Calculated properties

B3LYP-D4/C-PCM gives the earliest intermediate in the solution-phase (aqueous) Si-Si bond cleavage of SiH(SiH₃)₂-SiH₃ (silicon cluster model) by OH⁻ (2 further explicit waters, etchant at 1 mol/L, associative path; at this point: adduct) a distance between the central Si and the leaving Si of 2.341 angstrom, a Si–O distance to the incoming group of 1.847 angstrom and a new bond–leaving group bond angle of 98 degrees.

B3LYP-D4/C-PCM predicts that the wet-etch intermediate for aqueous oxidation of the Si-Si bond in Si(SiH₃)F₂-SiH₃, a cluster representing silicon, by H₂O₂ (4 further explicit waters, etchant at 1 mol/L, multistep oxidation; at this point: adduct) has a distance between the central Si and the leaving Si of 2.365 angstrom, a Si–O distance to the incoming group of 1.837 angstrom and a new bond–leaving group bond angle of 87 degrees.

B3LYP-D4/C-PCM gives the second transition state in the aqueous cleavage of the Si-Si bond of Si(OH)3-SiH2SiH3 (a cluster model of silicon) by HF (3 further explicit waters, etchant at 1 mol/L, associative path; at this point: Si-Si breaks) a distance between the central Si and the leaving Si of 3.288 angstrom and an imaginary-mode frequency νi (magnitude) of 69 1/cm.

B3LYP-D4/C-PCM predicts that the second transition state in the aqueous oxidation of the Si-Si bond of Si(NH2)3-SiH3 (a cluster model of silicon-rich nitride) by peracetic acid (3 further explicit waters, etchant at 1 mol/L, multistep oxidation; at this point: 2 Si-O bonds form, Si-Si breaks and O-O breaks) has a distance between the central Si and the leaving Si of 2.446 angstrom, an imaginary-mode frequency νi (magnitude) of 457 1/cm, an interatomic distance r(Si-O) for the developing bond of 2.866 angstrom and an attack angle relative to the bond to the leaving group of 100 degrees.

B3LYP-D4/C-PCM predicts that the third transition state in the aqueous cleavage of the Si-Si bond of SiH2-SiH2 in the ring SiH2(SiH2)5 (a cluster model of amorphous silicon) by HF2⁻ (3 further explicit waters, etchant at 1 mol/L, associative path; at this point: 2 H transfers) has a distance between the central Si and the leaving Si of 3.501 angstrom and an imaginary-mode frequency νi (magnitude) of 975 1/cm.

ωB97X-D3(BJ) gives the activated complex through which Si₂H₆ oxidatively adds to Pt(CH₃)₂(CO)₂ in the gas phase to yield Pt(SiH₃)₂(CH₃)₂(CO)₂ (singlet-state reaction) a r_Si–Si (bond being broken) of 2.44 angstrom, a MBO(Si–Si) for the bond being broken of 0.88, a platinum–silicon distance in the shorter forming bond of 2.71 angstrom, a Mayer bond order of the shorter incipient Pt-Si bond of 0.24, an interatomic distance of the longer forming Pt-Si bond of 2.73 angstrom and a Mayer bond order for the longer incipient Pt-Si bond of 0.20.

B3LYP-D4/C-PCM gives the second transition state in the aqueous oxidation of the Si-Si bond of Si(OH)2-Si on an edge of a ten-atom cage cut from silicon and capped with H, as on a (100) face (a cluster model of silicon) by H2O2 with NH3 (3 further explicit waters, etchant at 1 mol/L, its parts already together, multistep oxidation; at this point: Si-O forms, Si-Si breaks, O-O breaks and H transfer) a distance between the central Si and the leaving Si of 2.513 angstrom and an imaginary-mode frequency νi (magnitude) of 409 1/cm.

B3LYP-D4/C-PCM predicts that the first transition state in the aqueous oxidation of the Si-Si bond of SiF3-SiH3 (a cluster model of silicon) by H2O2 with NH3 (3 further explicit waters, etchant at 1 mol/L, its parts already together, multistep oxidation; at this point: Si-O forms) has a distance between the central Si and the leaving Si of 2.339 angstrom, an imaginary-mode frequency νi (magnitude) of 105 1/cm, an interatomic distance r(Si-O) for the developing bond of 2.263 angstrom and an attack angle relative to the bond to the leaving group of 80 degrees.

B3LYP-D4/C-PCM predicts that the first transition state in the aqueous cleavage of the Si-Si bond of Si(OH)3-Si(SiH3)(GeH3)2 (a cluster model of SiGe) by water (3 further explicit waters, in pure water, associative path; at this point: Si-O forms) has a distance between the central Si and the leaving Si of 2.342 angstrom, an imaginary-mode frequency νi (magnitude) of 109 1/cm, an interatomic distance r(Si-O) for the developing bond of 2.293 angstrom and an attack angle relative to the bond to the leaving group of 83 degrees.

B3LYP-D4/C-PCM gives the third transition state in the aqueous cleavage of the Si-Si bond of Si(SiH3)(OH)2-SiH3 (a cluster model of silicon) by F⁻ (no further explicit waters, etchant at 1 mol/L, associative path; at this point: H transfer) a distance between the central Si and the leaving Si of 4.072 angstrom and an imaginary-mode frequency νi (magnitude) of 994 1/cm.

B3LYP-D4/C-PCM gives the earliest intermediate in the solution-phase (aqueous) Si-Si bond cleavage of SiF₃-SiH₂SiH₃ (silicon cluster model) by OH⁻ (3 further explicit waters, etchant at 1 mol/L, associative path; at this point: adduct) a distance between the central Si and the leaving Si of 2.341 angstrom, a Si–O distance to the incoming group of 1.860 angstrom and a new bond–leaving group bond angle of 90 degrees.